formula & symmetry & method & average partial charge on sodium by Bader partitioning [e] & average partial charge on lithium by Bader partitioning [e] & average partial charge on bromine by Bader partitioning [e] \\
\hline
ordered Na0.75Li0.25Br & Cmmm & r²SCAN+rVV10 & 0.87 & 0.92 & -0.88 \\